DFT results

Tl2Al2SSe3 (P3m1), -0.8% uniaxial strain along [1-100] | PBE+D3(BJ) | a-axis length: 3.847 Å | cell parameter along the c axis: 16.18 Å | calculated density: 5.829 g/cm3 | mean nearest-neighbour distance: 2.550 Å | shortest Al nearest-neighbour distance: 2.469 Å | maximum first-shell Al–neighbour separation r_max: 2.642 Å